Task: estimate the r2SCAN+U result for Y₂CoS₂O₁₄Te₂ (No. 2) (remark: without LO-TO splitting).
Answer: highest zone-center phonon frequency 1140 cm-1

Q: What does r2SCAN meta-GGA give for Ca₄DyO₁₀B₃ (No. 8)?
A: The highest polar longitudinal frequency is 1365 cm-1.

Q: What does r2SCAN meta-GGA give for Cu₃ErBa₂O₆ (No. 123)?
A: The volume is 15 Å³/atom.

Task: estimate the r2SCAN + SOC result for holes in SrGa2Te4 (Cccm) (remark: The undoped crystal's own electrons and holes change the coefficient by 10 μV/K or more up to 10¹⁸ per cm³ at 600 K and up to 10¹⁹ at 900 K, and the second set's often at heavier doping and lower temperature too. Those values, of which some even have their sign reversed, hang on the gap, and on giving electrons and holes the same relaxation time. r2SCAN usually makes a gap too narrow. HSE06 gives these bands a gap of 0.85 eV).
Answer: Seebeck coefficient at 300 K (doping 1e+18 per cm³) 492 μV/K, Seebeck coefficient at 300 K (doping 1e+19 per cm³) 299 μV/K, Seebeck coefficient at 300 K (doping 1e+20 per cm³) 135 μV/K and Seebeck coefficient at 300 K (doping 1e+21 per cm³) 47 μV/K